DFT results

GdB3O6 in C2/c
functional: r2SCAN meta-GGA
absolute VBM↑–VBM↓ separation: 0.10 eV